Calculated properties

Crystal, System, Functional, Remark, Result
interstitial H near the interface of HfSiO4 on Si(001), "0.2 Å into the amorphous HfSiO4 from interface 2, the lower (001) face of Si against HfSiO4, bonded to 1 O at charge +1, bonded to 1 Si at charge -1, Fermi level at the VBM of Si, against H2 molecules", HSE06, one site in one model; not checked against measurements, ΔHf (q = 0) 0.64 eV; ΔHf (q = -1) 1.35 eV
CH3C(CH3)NC(CH3)N adsorbed on Al/Ni-terminated NiAl(110) precovered with 12.8 Al per nm², 0.94 nm² cell, RPBE//rev-vdW-DF2, the same calculation in rev-vdW-DF2 missed its lab check on clean surfaces, "formation energy taking CH₄(g), NH₃(g) and H₂(g) as reference states 6.01 eV; adsorption energy penalty vs. the clean surface (positive = weaker binding) -0.75 eV"
CHOH* on hfac-precovered Ir(211) (1.6 hfac/nm²), "1.82 nm² cell, hfac: hexafluoroacetylacetonate", optB88-vdW//rev-vdW-DF2, the same calculation in rev-vdW-DF2 missed its lab check on clean surfaces, "formation energy taking CH₄(g), H₂O(g) and H₂(g) as reference states 0.38 eV"
interstitial O near the interface of amorphous SiO2 on amorphous InGaZnO4 (model 2), "4.0 Å into the amorphous InGaZnO4 from interface 2, bonded to 2 In + 1 Zn at charge +1, bonded to 2 In + 1 Zn at charge -2, Fermi level at the VBM of amorphous InGaZnO4, against O2 molecules", HISS, one site in one model; the defect moves or rebonds away from this site; not converged with the cell's size; its depth differs with its charge; not checked against measurements, ΔHf (q = -1) 3.22 eV